When the (O_i–H_i) defect complex in HfZrO4 (HZO) (Pc) (polar orthorhombic phase, Hf and Zr in alternate (001) planes, charge 0, spin 1/2, about C1 symmetry, nucleus: Hf with 7 O at 2.02 to 2.25 Å, 2.08 Å from the atom with the most spin) is calculated with DD-PBE0 on HSE06 geometries (remark: this charge is never the stable one), the Voronoi atomic spin population ρ is -0.013 electrons.
When the reactant complex of the gas-phase protolysis ZrCl4 + HCOOH → Zr(HCOO)Cl3 + HCl (singlet) is calculated with r2SCAN-D4//ωB97X-D3(BJ) (remark: not checked against measurements), the relative enthalpy at 298 K (vs. separated reactants) is -73.0 kJ mol⁻¹.
When the gas-phase ion-pair formation e⁻ + SbEtCl2 → SbEtCl⁺ + Cl⁻ + e⁻ is calculated with ωB97M-V//ωB97X-D3(BJ) (remark: not checked against measurements), the thermochemical reaction threshold ΔE(0 K) is 7.68 eV.
When CH3OH adsorbed on Si-terminated NbSi2(10-12) is calculated with rev-vdW-DF2 (remark: this method missed its lab check), the binding energy to the surface (negative if bound) is -0.61 eV and the energy of formation from CH4(g), H2O(g) and H2(g) is 0.56 eV.
When the reaction TeO(OH)(g) → Te(OH)(g) + O(g) is calculated with B2GP-PLYP-D3(BJ)//ωB97X-D3(BJ) (remark: not checked against measurements), the BDE(0 K) is 3.79 eV.
We ran transition-state theory on rev-vdW-DF2//r2SCAN+rVV10 on the reaction O-H* + SiH2I2 → O-SiH2I* + HI (first ligand exchange) on amorphous SiO2 with 4.1 OH per nm² (1.45 nm² cell) (remark: r2SCAN+rVV10 missed its lab check on barriers; one patch of a glass that a learned potential made) and found that its log10 of the rate constant in s⁻¹ from the adsorbed state at 300 °C is 3.6 and its log10 of the rate constant in s⁻¹ from the adsorbed state at 400 °C is 4.8.
We ran PBEsol on the band of the Si-N stretch of NH2 bonded to Si (mixed with the motion of the slab's own bonds; 2 modes per cell) at the reacting site after the step N-H* + MoCl5 → N-MoCl4* + HCl on β-Si3N4(0001) with 6.0 NH2 and 6.0 NH per nm² (1.5 nm² cell) (remark: not checked against measurements; the product may have lower forms) and found that its infrared band strength per cell for out-of-plane polarisation is 9.9 km/mol.
When atomic Al adsorbed on Al-terminated θ-CuAl2(001) precovered with 2.7 dmap per nm² (1.83 nm² cell, dmap: 1-dimethylamino-2-propoxide) is calculated with optB88-vdW//rev-vdW-DF2 (remark: the same calculation in rev-vdW-DF2 missed its lab check on clean surfaces; the surface itself rearranges; the search may have missed a lower arrangement of the layer), the ΔE_form vs. Al(s) is 0.27 eV.